First-principles data

| Crystal | Space group | Theory | Remark | Highest phonon frequency [cm-1] |
|---|---|---|---|---|
| hexagonal HoAl3C3 | P63/mmc, No. 194 | r²SCAN | has imaginary modes; may be too low, without LO-TO splitting | 857 |